Computed values

[DFT (PBEsol)] MgBa₂S₃ (Immm, No. 71): formation energy = -1.78 eV per atom
[DFT (PBEsol)] Ir₃Cr (Pm3̄m, No. 221), +3% uniaxial strain parallel to [111]: density of states within about 0.2 eV of the Fermi energy = 0.734 states/eV per atom, ⟨v_F⟩ = 5.482 10⁵ m/s, spin polarization around the Fermi energy = 41.02 %, maximum local spin moment = 1.695 μ_B, strain-induced change in total energy = 24.38 meV per atom, axial stress under uniaxial loading (tensile positive) = 18.65 GPa
[DFT (PBEsol)] SnZrS₄ (I4̄, No. 82): formation energy = -0.74 eV per atom
[DFT (r2SCAN)] PtIrTiMg (I4̄m2, No. 119): ρ(300 K) = 11.3 micro-ohm cm
[DFT (PBEsol)] NbYN₂ (R3̄m, No. 166): K_0 = 248 GPa
[B3LYP+SOC] Sn₂Cd₂AsP₂Sb (C2, No. 5): calculated band gap = 0.44 eV
[hybrid DFT (HSE06)] SnHgCuNaSSe₃ (P1, No. 1): V/N = 26.7 Å3/atom
[PET-MAD-S 1.6 (machine-learned potential)] Mg₃Sr₃Ca₅Ba (Cmm2, No. 35): V/N = 42.4 Å3/atom
[SevenNet-l3i5 (machine-learned potential)] MgBaO₂ (P4/nmm, No. 129): V/N = 15.7 Å3/atom
[hybrid DFT (HSE06)] AuRb₂I (P4/mmm, No. 123): calculated band gap = 1.93 eV
[HISS] AlMo₃W₃Ta (R3, No. 146): calculated band gap = 0.00 eV
[DFT (PBEsol)] Rb₃As (Fm3̄m, No. 225): V/N = 37.0 Å3/atom
[optB88-vdW] ordered In₀.₆Ga₀.₄As (R3m, No. 160) (remark: doubtful: it includes the strain energy of another functional's geometry): formation energy = -0.22 eV per atom
[hybrid DFT (HSE06)] MgBa₃O (Pm3̄m, No. 221), under biaxial strain of +2% in the (001) plane, other dimensions fixed: minimum optical phonon frequency ω_min at the Γ point (imaginary modes negative) = -77.37 1/cm
[Stillinger-Weber (force field)] ZnCd₃Se₃Te (Cm, No. 8), +1.5% uniaxial strain parallel to [100]: minimum optical phonon frequency ω_min at the Γ point (imaginary modes negative) = 65.34 1/cm
[DFT-LDA] Zr₂ScAg (Pmm2, No. 25): V/N = 20.2 Å3/atom
[DFT (r2SCAN)] CaPbF6 (Fm-3m): static k value = 5.1
[rVV10] ordered ZnSe₀.₇₅Te₀.₂₅ (Pmm2, No. 25): V/N = 24.4 Å3/atom
[hybrid DFT (HSE06)] ordered BeS₀.₅Se₀.₅ (I4̄2d, No. 122): calculated lowest direct bandgap = 3.718 eV
[r2SCAN+rVV10] Ni4SnSiO8 (F-43m), at 2 GPa: V/N = 10.0 Å3/atom
[DFT (PBEsol)] In₂CdSiN₄ (I4̄2m, No. 121), at a pressure of 15 GPa: V/N = 12.5 Å3/atom
[DFT (PBEsol)] cubic SrF₂ (Fm3̄m, No. 225), shear strain of +3% between the [001] and [110] directions: strain-induced change in total energy = 1.212 meV per atom, stress in shear = 0.940 GPa
[MS-PBEl] Mo₃NbTi₂N₆ (R3, No. 146) (remark: doubtful: it includes the strain energy of another functional's geometry): formation energy = -0.80 eV per atom
[DFT (r2SCAN)] ordered Hf₀.₇₅Zr₀.₂₅C (I4/mmm, No. 139): ρ_ph(300 K) in the ab plane = 15.32 micro-ohm cm, ρ_ph(300 K) along c = 14.81 micro-ohm cm, λ = 0.192, electronic MFP λ_e (T = 300 K) = 22.46 nm